Simulation summary

Within r²SCAN+rVV10, FrTiTe2 [C2/c, monoclinic] is found to have a magnetization M of 0.25 μB/atom. Within r2SCAN, Co3N [P6322] is found to have a magnetization M of 0.00 μB/atom. double perovskite Ca2FeWO6 was studied in r²SCAN+U, where its magnetization M equals 0.00 μB/atom. Ta2VMn3 [P63/mmc, hexagonal] was studied in r2SCAN, where its magnetization M equals 0.00 μB/atom. Within r²SCAN+rVV10, Na3Mn4Te6 [C2/m, monoclinic] is found to have a magnetization M of 0.00 μB/atom. TiNbMn [I4mm] was studied in r2SCAN, where its magnetization M equals 0.00 μB/atom. Mg2FeI6 [C2/m, monoclinic] was studied in r²SCAN+U+rVV10, where its magnetization M equals 0.00 μB/atom. Ta5MnRu6 [Immm, orthorhombic] was studied in r2SCAN, where its magnetization M equals 0.49 μB/atom. Within r2SCAN, NbFe2Ru [F-43m, cubic] is found to have a magnetization M of 1.26 μB/atom. Na2NpPuN4 [P2/m, monoclinic] was studied in r2SCAN, where its magnetization M equals 0.62 μB/atom. Within r2SCAN, Zr3Co [Cmcm, orthorhombic] is found to have a magnetization M of 0.00 μB/atom. LiCrSnS4 [Imma, orthorhombic] was studied in r2SCAN, where its magnetization M equals 0.00 μB/atom. Within r²SCAN+U, Ag2CrO2 [P-3m1] is found to have a magnetization M of 0.57 μB/atom. Mn2CrGeSe6 [R3, rhombohedral] was studied in r2SCAN, where its magnetization M equals 1.03 μB/atom. Cr4USe8 [R-3m, rhombohedral] was studied in r2SCAN, where its magnetization M equals 1.08 μB/atom. Within r2SCAN, CeIrGe [Pnma, orthorhombic] is found to have a magnetization M of 0.29 μB/atom. Within r2SCAN, CeNpN2Te [I4mm, tetragonal] is found to have a magnetization M of 0.00 μB/atom. ZrCoIrZn [F-43m] was studied in r2SCAN, where its magnetization M equals 0.00 μB/atom. Ba2NpSnS6 [P21/c, monoclinic] was studied in r²SCAN+rVV10, where its magnetization M equals 0.30 μB/atom. Within r²SCAN+U, CaNpF6 [Fm-3m, cubic] is found to have a magnetization M of 0.38 μB/atom. BaSr4Ir [C2/m, monoclinic] was studied in r2SCAN, where its magnetization M equals 0.11 μB/atom. Na2PbReCl8 [P2/m, monoclinic] was studied in r²SCAN+rVV10, where its magnetization M equals 0.00 μB/atom. Within r2SCAN, Cr3Pd12Ga [P4/mmm, tetragonal] is found to have a magnetization M of 0.00 μB/atom. MnCoC [P21/c, monoclinic] was studied in r2SCAN, where its magnetization M equals 1.18 μB/atom. Within r²SCAN+U, Ba2Cu(AsO4)2 [C2/m, monoclinic] is found to have a magnetization M of 0.00 μB/atom. Within r²SCAN+U, NaNiCo2F8 [Cmmm] is found to have a magnetization M of 0.42 μB/atom. Within r2SCAN, YMnGa2 [Cmcm, orthorhombic] is found to have a magnetization M of 0.85 μB/atom. LaSc2Ni9 [R-3m] was studied in r2SCAN, where its magnetization M equals 0.13 μB/atom. Within r2SCAN, NaLaCo4P4 [P4/mmm] is found to have a magnetization M of 0.24 μB/atom. Within r²SCAN+U, InSnMoO6 [P42nm, tetragonal] is found to have a magnetization M of 0.00 μB/atom. Within r²SCAN+rVV10, Ca6PtTe2 [P-62m] is found to have a magnetization M of 0.00 μB/atom. Cs2YZn3F12 [R-3m, rhombohedral] was studied in r2SCAN, where its magnetization M equals 0.00 μB/atom.